Computed values

r2SCAN+rVV10 run on α-cristobalite SiO2(101) at a hydroxyl coverage of 4.9 nm⁻² (one OH per silanol Si), reaction O-H* + Mg(EtCp)2 → O-Mg(EtCp)* + EtCpH (first ligand exchange), cell area 1.63 nm² (remark: this method missed its lab check on barriers) finished: barrier height ΔE‡ referenced to the adsorbed reactant state = 0.23 eV, relative energy of the TS (separated reactants = 0) = -0.70 eV, reverse activation barrier Ea,r with respect to the adsorbed products = 0.73 eV
rev-vdW-DF2//r2SCAN+rVV10 run on hydroxylated HfO2 (monoclinic) (-111), 2.3 terminal + 2.3 bridging OH/nm^2, reaction O-H* + HfCl4 → O-HfCl3* + HCl (first ligand exchange), 1.31 nm² supercell (remark: r2SCAN+rVV10 missed its lab check on barriers; other bonds change too) finished: forward reaction barrier from the adsorbed state = 1.01 eV
HSE06-D3(BJ)//r2SCAN+rVV10 run on H/Ge(111) surface, H-covered everywhere but the reaction site, reaction I* + H* → HI(g) (recombinative desorption) at two neighbouring top atoms (Ge-I and Sn-H), 1.25 nm² supercell (remark: r2SCAN+rVV10 missed its lab check on barriers; no saddle was found) finished: energy barrier = 2.45 eV
HSE06-D3(BJ)//r2SCAN+rVV10 run on hydroxylated α-Al2O3(0001), with 15.3 bridging OH per nm², reaction O-H* + (O)2TaCl3* → (O)3TaCl2* + HCl (later ligand exchange; following O-H* + TaCl5 → O-TaCl4* + HCl and then O-H* + O-TaCl4* → (O)2TaCl3* + HCl; the grafted Ta is bonded to two O and one OH of the surface), cell area 1.37 nm² (remark: r2SCAN+rVV10 missed its lab check on barriers) finished: energy barrier = 0.97 eV, barrier for the reverse step from an intermediate = 0.20 eV, maximum rise in energy from any state to a later one on the full reaction and desorption profile = 1.46 eV
HSE06-D3(BJ)//r2SCAN+rVV10 run on Si(100)(2×1)-H, one H atop each dimer atom, etch step F2(g) → 2 F (together on a further Si), with the surface's Si-Si and Si-H parted, and Si-H formed (the first reaction of F2 near the Si-Si dimer bond of (*Si)2(*SiH)SiF), 1.18 nm² supercell (remark: r2SCAN+rVV10 missed its lab check on barriers; another bond may react more easily; the saddle may be that of another motion) finished: intrinsic barrier from the adsorbed state = 0.05 eV, transition-state energy vs. reactants at infinite separation = 0.00 eV, highest overall barrier between any state and a later state on the energy profile = 0.05 eV
ωB97M-V//r2SCAN+rVV10 run on 2×1-reconstructed Ge(100) with each dimer atom terminated by one H, reaction Ge-H* + Zr(NMe2)4 → Ge-Zr(NMe2)3* + HNMe2 (ligand exchange on a hydrogen-ended surface), 1.28 nm² supercell (remark: not checked against measurements) finished: forward reaction barrier from the adsorbed state = 0.51 eV, saddle-point energy relative to the separated reactants = -0.31 eV, Eb,rev referenced to the adsorbed products = 0.77 eV, maximum uphill energy along the full pathway through desorption, from any state to any later one = 0.51 eV
RPBE//r2SCAN+rVV10 run on clean Si0.5Ge0.5(001)-(2×1), coherently strained to the Si lattice constant (−2.0%), reaction N (adatom) + Si (top layer) → N (top layer) + Si (adatom) (an adatom's exchange into the top layer), 2.36 nm² supercell (remark: not checked against measurements; a bare dimer is flat rather than buckled in some state; may be too high, as neighbouring dimers tilt alike at a saddle; one random arrangement of the alloy) finished: Ea from an intermediate = 1.06 eV, activation energy of the reverse step, largest rise from a minimum to a saddle = 0.64 eV
ωB97M-V//r2SCAN+rVV10 run on H-covered AlN(000-1) surface, reaction GaH(g) + H* → GaH2* (insertion in a surface bond) at a surface N atom, three-quarters of the surface atoms H-terminated, A = 1.00 nm² per cell (remark: not checked against measurements) finished: forward reaction barrier from the adsorbed state = 1.58 eV, saddle-point energy relative to the separated reactants = 0.17 eV, reverse barrier height Eb,rev = 1.72 eV
rev-vdW-DF2//r2SCAN+rVV10 run on TiN(111), with a full layer of O in the places of the next N, and H on one O in three, reaction O-H* + TiCl4 → O-TiCl3* + HCl (first ligand exchange), 0.93 nm² cell (remark: r2SCAN+rVV10 missed its lab check on barriers; a structure isn't fully relaxed) finished: forward reaction barrier from the adsorbed state = 0.49 eV, saddle-point energy relative to the separated reactants = -0.23 eV, Eb,rev referenced to the adsorbed products = 0.34 eV, maximum uphill energy along the full pathway through desorption, from any state to any later one = 0.52 eV
RPBE//r2SCAN+rVV10 run on fluorinated monoclinic ZrO2(-111), with 18.0 F per nm², etch step HBr(g) → Br (on 1 Zr) + H (on 1 O), with the surface's Zr-F and Zr-F formed, and O-Zr and Zr-F parted (HBr splitting its H-Br bond, starting over Zr and O), 1.33 nm² cell (remark: not checked against measurements; a higher saddle may lie on the way; a lower path may exist; the saddle covers only a later part of the step; the surface is metastable, as it has a lower form) finished: ΔE‡ relative to the adsorbed reactants = 1.14 eV, relative TS energy (separated reactants = 0) = 1.39 eV, overall barrier height (largest energy of any state relative to any preceding state) = 1.46 eV
rev-vdW-DF2//r2SCAN+rVV10 run on amorphous InGaZnO4 with 6.9 OH per nm², reaction O-H* + InCp → O-In* + CpH (first ligand exchange), 1.16 nm² cell (remark: r2SCAN+rVV10 missed its lab check on barriers; a higher saddle may lie on the way; one patch of a glass that a learned potential made) finished: barrier height ΔE‡ referenced to the adsorbed reactant state = 0.57 eV, relative energy of the TS (separated reactants = 0) = -0.21 eV, reverse activation barrier Ea,r with respect to the adsorbed products = 0.52 eV, maximum rise in energy from any state to a later one on the full reaction and desorption profile = 0.57 eV
rev-vdW-DF2//r2SCAN+rVV10 run on Cl-covered Co(0001) (4.8 Cl atoms per nm² on the terrace), etch step *CoCl + *Cl → CoCl2(g) (the Co is an adatom, and takes Cl from the terrace), 0.84 nm² supercell (remark: not checked against measurements; a lower path may exist; the saddle may be that of another motion) finished: reaction barrier = 0.19 eV, reverse barrier height referenced to the adsorbed products = 0.33 eV
RPBE//r2SCAN+rVV10 run on OH-terminated anatase TiO2(001) with 4.7 terminal OH groups per nm², reaction O-TiI3* + H2O → O-TiI2(OH)* + HI (co-reactant's ligand exchange; following O-H* + TiI4 → O-TiI3* + HI; the grafted Ti is bonded to one O and one OH of the surface), 1.28 nm² supercell (remark: r2SCAN+rVV10 missed its lab check on barriers; a higher saddle may lie on the way; the barrier may be largely the molecule's release from another site; the saddle covers only part of the step) finished: forward reaction barrier from the adsorbed state = 0.63 eV, saddle-point energy relative to the separated reactants = 0.35 eV, ΔE‡_rev (referenced to an intermediate) = 0.67 eV, maximum uphill energy along the full pathway through desorption, from any state to any later one = 0.63 eV
RPBE//r2SCAN+rVV10 run on six-coordinate site of α-AlF3(01-12), ligand transfer F* + HI → I* + HF, which hands I to a top Al atom (originally bonded to 6 F), 1.92 nm² supercell (remark: r2SCAN+rVV10 missed its lab check on barriers; a higher saddle may lie on the way; the barrier may be largely the molecule's release from another site) finished: intrinsic barrier from the adsorbed state = 0.86 eV, transition-state energy vs. reactants at infinite separation = 0.74 eV, reverse barrier height referenced to the adsorbed products = 0.93 eV, effective activation energy Ea,eff (largest uphill climb from any state to a later one, desorption included) = 0.86 eV
ωB97M-V//r2SCAN+rVV10 run on otherwise clean GaAs(110) surface, reaction PHC(CH3)3* → PH* + H* + CH2C(CH3)2(g) (β-hydride elimination; the group's β H atom goes to a surface As atom that is three or more bonds from its site) at two bonded surface atoms (Ga-PHC(CH3)3 and As-H), 1.35 nm² supercell (remark: not checked against measurements; a higher saddle may lie on the way) finished: energy barrier = 2.86 eV, ΔE‡_rev (referenced to an intermediate) = 1.55 eV
RPBE//r2SCAN+rVV10 run on hydroxylated wurtzite ZnO(0001) (5.6 bridging OH nm⁻²), reaction O-InMe(dmp)* + H2O → O-In(OH)(dmp)* + CH4 (co-reactant's ligand exchange; following O-H* + InMe2(dmp) → O-InMe(dmp)* + CH4; the grafted In is bonded to one O and one OH of the surface; dmp = 3-dimethylaminopropyl), 1.08 nm² supercell (remark: r2SCAN+rVV10 missed its lab check on barriers; a higher saddle may lie on the way; other bonds change too; the polar slab has an unscreened field; the reference surface relaxed to a lower form) finished: forward reaction barrier from the adsorbed state = 0.89 eV, saddle-point energy relative to the separated reactants = 0.48 eV, Eb,rev referenced to the adsorbed products = 1.15 eV, maximum uphill energy along the full pathway through desorption, from any state to any later one = 1.02 eV
r2SCAN+rVV10 run on zinc-blende-structure ZnS(110), clean, etch step HF(g) → F (on 1 Zn) + H (on 1 S), with the surface's Zn-S parted (HF splitting its H-F bond, starting over Zn and S), 1.22 nm² supercell (remark: not checked against measurements) finished: intrinsic barrier from the adsorbed state = 0.90 eV, transition-state energy vs. reactants at infinite separation = 0.27 eV
RPBE//r2SCAN+rVV10 run on GaP(110) (clean surface), reaction PH2C(CH3)3(g) → PHC(CH3)3* + H* (dissociative adsorption; PHC(CH3)3 goes to the Ga atom and H to the P atom) at two bonded surface atoms (bare Ga and bare P), cell area 1.25 nm² (remark: r2SCAN+rVV10 missed its lab check on barriers) finished: barrier height ΔE‡ referenced to the adsorbed reactant state = 1.22 eV, relative energy of the TS (separated reactants = 0) = 0.92 eV, energy barrier in the reverse direction = 0.92 eV
r2SCAN on r2SCAN+rVV10 geometries run on glassy La2O3, reaction La-O + H2O → La-OH + H-O of one molecule with one La-O bond, at the bond with the lowest TS energy found (remark: barely checked against measurements; a learned potential made the glass; probably about 0.2 eV too low, to judge by coupled cluster on molecules; the search is unsure in glasses with a metal; the molecule may have easier ways to react; the attacked bond doesn't fully break) finished: activation energy relative to the molecule's lowest-energy state next to the bond = 0.04 eV
r2SCAN+rVV10 run on bare InAs(110), etch step HF(g) → F (on 1 In) + H (on 1 As) (HF splitting its H-F bond, starting over In and As), 1.57 nm² cell (remark: not checked against measurements) finished: ΔE‡ relative to the adsorbed reactants = 0.45 eV, relative TS energy (separated reactants = 0) = -0.13 eV, back-reaction barrier = 0.29 eV
r2SCAN+rVV10 run on InN(0001) with co-adsorbed H on surrounding sites, reaction NH3(g) + Cl* → NH2* + HCl(g) (exchange with a surface group; the molecule's H atom bonds to the surface group's Cl atom, and the rest of the molecule stays on the surface) at a surface In atom, H adatoms at 0.75 per surface atom, one of them on an adjacent In, 1.30 nm² cell (remark: not checked against measurements; a lower path may exist; no saddle was found) finished: forward reaction barrier from the adsorbed state = 2.59 eV
rev-vdW-DF2 on r2SCAN+rVV10 geometries run on glassy LaAlO3, reaction La-O + H2 → La-H + H-O of one molecule with one La-O bond, one representative site: d(La–O) = 2.5 Å, attacked La neighbors 8 O, leaving O neighbors 1 Al + 3 La, ∠La–O–X = 92°, 98°, 104° from this bond (remark: barely checked against measurements; a learned potential made the glass; other bonds change too; probably about 0.2 eV too low, to judge by coupled cluster on molecules; the search is unsure in glasses with a metal; includes the molecule's move from another atom, where it may react more easily; leaves out any barrier to the bond's final parting) finished: activation energy relative to the molecule's lowest-energy state next to the bond = 0.83 eV
r2SCAN+rVV10 run on OH-covered bixbyite In2O3(111), bridging OH site density 3.4 per nm², reaction O-Ga(NMe2)2* + H2O → O-Ga(NMe2)(OH)* + HNMe2 (co-reactant's ligand exchange; following O-H* + Ga(NMe2)3 → O-Ga(NMe2)2* + HNMe2; the grafted Ga is bonded to two O of the surface), 1.78 nm² supercell (remark: this method missed its lab check on barriers; a higher saddle may lie on the way; the barrier may be largely the molecule's release from another site) finished: forward reaction barrier from the adsorbed state = 1.55 eV, saddle-point energy relative to the separated reactants = 0.27 eV, Eb,rev referenced to the adsorbed products = 1.37 eV
r2SCAN+rVV10 run on clean (110) facet of In0.5Ga0.5As, etch step HBr(g) → Br (on 1 In) + H (on 1 As) (HBr splitting its H-Br bond, starting over In and As), cell area 1.46 nm² (remark: not checked against measurements; no saddle was found; the alloy is an ordered stand-in; the barrier from the intact adsorbed state is unknown) finished: activation barrier with respect to the path's initial configuration = 0.00 eV
rev-vdW-DF2//r2SCAN+rVV10 run on Cl-covered Ta(110) (0.8 Cl atoms per nm² on the terrace), etch step *TaOCl2 + *Cl → TaOCl3(g) (the Ta is an adatom, and takes Cl from the terrace), 1.23 nm² supercell (remark: not checked against measurements; a higher saddle may lie on the way) finished: reaction barrier = 0.62 eV, reverse barrier height referenced to the adsorbed products = 0.09 eV, effective activation energy Ea,eff (largest uphill climb from any state to a later one, desorption included) = 4.57 eV
rev-vdW-DF2 on r2SCAN+rVV10 geometries run on borophosphosilicate glass (BPSG) with 3 B and 2 P atoms per 14 Si atoms (Si28B6P4O75 cell), reaction Si-O + H2S → Si-SH + H-O of one molecule with one Si-O bond, at the bond with the lowest TS energy found (remark: barely checked against measurements; the glass is a bond-switching model; probably about 0.2 eV too low, to judge by coupled cluster on molecules) finished: activation energy relative to the molecule's lowest-energy state next to the bond = 1.07 eV
r2SCAN on r2SCAN+rVV10 geometries run on glassy La2Si2O7, reaction Si-O + H2 → Si-H + H-O of one molecule with one Si-O bond, 3 typical bonds, averaged (remark: barely checked against measurements; a learned potential made the glass; probably about 0.2 eV too low, to judge by coupled cluster on molecules; the search is unsure in glasses with a metal; at some sites the attacked bond doesn't fully break; includes the molecule's move from another atom, where it may react more easily) finished: activation energy relative to the molecule's lowest-energy state next to the bond = 2.06 eV
ωB97M-V//r2SCAN+rVV10 run on ZnF2(110) with a single extra ZnF2 formula unit, ligand transfer F* + TiCl4 → Cl* + TiFCl3, which hands Cl to the added Zn atom (originally bonded to 5 F), 1.65 nm² supercell (remark: r2SCAN+rVV10 missed its lab check on barriers; a higher saddle may lie on the way; a lower path may exist; the saddle may be that of another motion) finished: intrinsic barrier from the adsorbed state = 0.45 eV, transition-state energy vs. reactants at infinite separation = -1.23 eV, reverse barrier height referenced to the adsorbed products = 0.06 eV
r2SCAN+rVV10 run on hydroxylated bixbyite Y2O3(111), with 3.1 bridging OH per nm², reaction O-H* + TiCl4 → O-TiCl3* + HCl (first ligand exchange), 1.94 nm² cell (remark: this method missed its lab check on barriers; a lower path may exist) finished: forward reaction barrier from the adsorbed state = 0.83 eV, saddle-point energy relative to the separated reactants = -2.37 eV, Eb,rev referenced to the adsorbed products = 0.01 eV
r2SCAN+rVV10 run on β-Si3N4(0001) with a NH2 coverage of 6.0 nm⁻² and a NH coverage of 6.0 nm⁻², etch step (*N)2GeF2 + HF(g) → (*N)GeF3···*NH (HF adding across the Ge-N back bond; once the site has reacted with 1 HF; Ge in place of the reacting Si atom; the site also has a dative bond to *NH2), 1.50 nm² supercell (remark: this method missed its lab check on barriers) finished: intrinsic barrier from the adsorbed state = 0.69 eV, transition-state energy vs. reactants at infinite separation = -0.22 eV, transition-state energy relative to the final state, ETS − EFS = 0.47 eV
rev-vdW-DF2//r2SCAN+rVV10 run on stepped 4H-SiC(0001) surface with bilayer steps, H-terminated except at the reaction site, reaction H(g) + NH2* → NH* + H2(g) (abstraction by a radical) at a surface C atom at a step's edge, neighbouring C site occupied by H, cell area 2.62 nm² (remark: r2SCAN+rVV10 missed its lab check on barriers) finished: forward reaction barrier from the adsorbed state = 0.02 eV, saddle-point energy relative to the separated reactants = -0.16 eV, Eb,rev referenced to the adsorbed products = 0.65 eV, maximum uphill energy along the full pathway through desorption, from any state to any later one = 0.07 eV
HSE06-D3(BJ)//r2SCAN+rVV10 run on otherwise clean InP(110) surface, reaction H2(g) + Cl* → H* + HCl(g) (exchange with a surface group; the molecule's H atom bonds to the surface group's Cl atom, and the rest of the molecule stays on the surface) at a surface In atom, neighbouring P site occupied by H, cell area 1.47 nm² (remark: not checked against measurements; the products lie above the transition state; the saddle covers only part of the step) finished: barrier height with respect to the start of the path = 0.55 eV, saddle-point energy relative to the separated reactants = 0.41 eV, maximum uphill energy along the full pathway through desorption, from any state to any later one = 1.38 eV